With DFT (LDA), we obtain for 3R-AlCuO₂ ([0001] axis strained uniaxially by -1%) a me* of 0.76 m0. Calculations on tetragonal CuSrSF [P4/nmm] with DFT-r2SCAN yield a me* of 0.35 m0. Calculations on monoclinic CdSr₂BaTe₄ [P2/m] with WC (remark: doubtful) yield a me* of 0.11 m0. Calculations on AgScSeS [R3m] with DFT-PBEsol yield a me* of 1.33 m0.